Simulation summary

- Ti6CuAl5 (Cmmm): DFT (r2SCAN) ω_p 3.28 eV, rms Fermi velocity ⟨v_F²⟩^(1/2) 4.15 ×10⁵ m/s, ρ_0 × λ 20.2 ×10⁻¹⁶ Ω m², min. plasma freq. 2.22 eV, largest principal plasma frequency 3.85 eV, best-axis ρλ 14.7 ×10⁻¹⁶ Ω m²